First-principles data

| formula | symmetry | theory | result |
|---|---|---|---|
| Cs$_2$NaTl$_3$Br$_6$ | C2/m, No. 12 | r2SCAN+rVV10 | bromine 4p band centre (filled states only, valence band top at zero) -1.27 eV |
| YScGeO5 | C2/c | hybrid DFT (HSE06) | calculated min. direct gap 5.35 eV; calculated band gap including spin-orbit coupling 5.36 eV |